Simulation summary

PBE0-D3(BJ)//ωB97X-D3(BJ) gives the gas-phase dissociative electron attachment e⁻ + ScHEt2 → ScHEt + C2H5⁻ (remark: not checked against measurements) a 0 K thermochemical threshold energy of 3.15 eV.
CCSD(T)//ωB97X-D3(BJ) gives the gas-phase ion-pair formation e⁻ + CoCl2(OH) → CoCl(OH)⁺ + Cl⁻ + e⁻ (remark: not checked against measurements) a 0 K thermochemical threshold energy of 8.52 eV.
B2GP-PLYP-D3(BJ)//ωB97X-D3(BJ) predicts that Cl⁻ formation from gaseous MoCl4 by electron-induced ion-pair dissociation, leaving MoCl3⁺ (remark: not checked against measurements) has a 0 K thermochemical threshold energy of 8.84 eV.
CCSD(T)//ωB97X-D3(BJ) predicts that the IrCl2Br⁻ + Br dissociation channel of electron attachment to an isolated IrCl2Br2 molecule (remark: not checked against measurements; a ground state's spin is unsure) has a 0 K thermochemical threshold energy of -1.76 eV.
PBE0-D3(BJ)//ωB97X-D3(BJ) gives the gas-phase reaction e + GaHBr2 → GaHBr + Br⁺ + 2e (remark: not checked against measurements) a 0 K thermochemical threshold energy of 15.44 eV.
CCSD(T)//ωB97X-D3(BJ) gives electron-induced heterolytic cleavage of gas-phase Ti(NH2) into the Ti cation and the NH2 anion (remark: not checked against measurements) a 0 K thermochemical threshold energy of 9.62 eV.
PBE0-D3(BJ)//ωB97X-D3(BJ) predicts that the MoOCl⁻ + I dissociation channel of electron attachment to an isolated MoOClI molecule (remark: not checked against measurements; a ground state's spin is unsure) has a 0 K thermochemical threshold energy of 1.81 eV.
ωB97M-V//ωB97X-D3(BJ) gives the gas-phase reaction e + ZrHCl2 → ZrHCl + Cl⁺ + 2e (remark: not checked against measurements) a 0 K thermochemical threshold energy of 18.33 eV.
r²SCAN-D4//ωB97X-D3(BJ) predicts that the gas-phase dissociative electron attachment e⁻ + Ir(CO)(CNMe) → Ir(CNMe)⁻ + CO (CNMe: methyl isocyanide) (remark: not checked against measurements; includes a large, rough spin-orbit shift) has a 0 K thermochemical threshold energy of 1.57 eV.
PBE0-D3(BJ)//ωB97X-D3(BJ) predicts that the gas-phase dissociative electron attachment e⁻ + SiMe3Br → SiMe3 + Br⁻ (remark: not checked against measurements) has a 0 K thermochemical threshold energy of 0.99 eV.
ωB97M-V//ωB97X-D3(BJ) gives the gas-phase ion-pair formation e⁻ + PtHMe3 → PtMe3⁺ + H⁻ + e⁻ (remark: not checked against measurements) a 0 K thermochemical threshold energy of 8.14 eV.
CCSD(T)//ωB97X-D3(BJ) gives the gas-phase dissociative electron attachment e⁻ + MoCl2(OEt) → MoCl2 + OEt⁻ (remark: not checked against measurements) a 0 K thermochemical threshold energy of 2.32 eV.
PBE0-D3(BJ)//ωB97X-D3(BJ) predicts that the gas-phase dissociative ionization e⁻ + GeMe3(OH) → GeMe3 + OH⁺ + 2 e⁻ (remark: not checked against measurements) has a 0 K thermochemical threshold energy of 17.36 eV.
B2GP-PLYP-D3(BJ)//ωB97X-D3(BJ) gives the gas-phase dissociative ionization e⁻ + GeMe3(SiH3) → GeMe3 + SiH3⁺ + 2 e⁻ (remark: not checked against measurements) a 0 K thermochemical threshold energy of 11.17 eV.
r²SCAN-D4//ωB97X-D3(BJ) predicts that the gas-phase reaction e + CoOI → CoI + O⁺ + 2e (remark: not checked against measurements) has a 0 K thermochemical threshold energy of 18.42 eV.
PBE0-D3(BJ)//ωB97X-D3(BJ) gives electron-impact cracking of BCl(NH3) gas to B(NH3)⁺ + Cl + 2e⁻ (remark: not checked against measurements) a 0 K thermochemical threshold energy of 10.97 eV.